When the Σ3 (441)/(225)[1-10] asymmetric tilt grain boundary in fcc Ag is calculated with PBEsol + Landauer transport (remark: the same calculation in r2SCAN missed its lab check), the specific resistance is 0.0945 fΩ m², the mean electron reflection probability (incident from the (441) grain) is 9.22 %, the mean electron reflection probability (incident from the (225) grain) is 6.18 % and the Landauer conductance per area is 0.8142 ×10¹⁵ S/m².